DFT results

When a single Nb adatom on α-cristobalite SiO2(101) with 4.9 single silanols per nm² (unreacted with the surface) is calculated with DFT-PBEsol (remark: the same calculation in r2SCAN+rVV10 missed its lab check; rests on an intact structure that is metastable against reacting with the surface; the program warned about an electronic state), the energy released on adsorbing a free atom from vacuum (positive if exothermic) is 1.04 eV.
When a cluster of 6 indium atoms on hydroxylated monoclinic HfO2(-111) with terminal and bridging OH densities of 2.3 and 2.3 per nm² (lowest form found, unreacted with the surface) is calculated with DFT-PBEsol (remark: the same calculation in r2SCAN+rVV10 missed its lab check), the island binding energy per atom with respect to well-separated adatoms (> 0 if bound) is 0.53 eV, the detachment energy of one atom to an isolated adatom is 0.86 eV, the average binding energy per atom of the supported cluster, free-atom reference (positive = bound) is 1.95 eV, the fragmentation energy into adsorbed clusters of 4 and 2 atoms is 1.10 eV and the fragmentation energy into adsorbed clusters of 3 and 3 atoms is 1.34 eV.
When the aqueous conversion of [Fe(C2H5O7P2)(H2O)4]⁻ (octahedral, quintet, ligand bound by 2 phosphoryl O, protonated at alcohol O and phosphoryl O) to [Fe(C2H5O7P2)(H2O)5]⁻ (octahedral, quintet, ligand bound by 1 phosphoryl O, protonated at alcohol O and phosphoryl O) (balanced by liquid water; ligand, in any protonation state: 1-hydroxyethane-1,1-diphosphonate) is calculated with LC-ωPBE-D3(BJ)/SMD//B3LYP-D4 with no outer waters (remark: not checked against measurements), the Gibbs energy change under standard-state conditions at 25 °C is 14.3 kJ/mol.
When an O atom (neighbours Zn at 1.89 Å (which has 4 O), Zn at 1.95 Å (4 O), Zn at 1.98 Å (4 O), Zn at 2.05 Å (4 O); 3.9 Å from the defect) at an O vacancy (charge +2; the missing O was bonded to 2 In and 2 Zn; nearest metals In at 2.2 Å, Zn at 2.2 Å, In at 2.4 Å, Zn at 2.5 Å and Zn at 3.2 Å) in amorphous In-Zn mixed oxide with a molar In-to-Zn ratio of 1:5 (1 eV broadening, energy scale calibrated to ZnO's measured peak) is calculated with r²SCAN with a full core hole (remark: such values missed their lab check; a learned potential made the glass; the structure isn't a minimum in HSE06), the O K-edge absorption onset at a cross section of 0.25 Mb is 531.94 eV, the centroid energy of the O K-edge absorption spectrum between 528 and 548 eV is 538.75 eV, the 1st peak energy in O K-XANES (of 2 peaks) is 535.5 eV and the O K-edge NEXAFS peak energy (2nd peak out of 2) is 544.0 eV.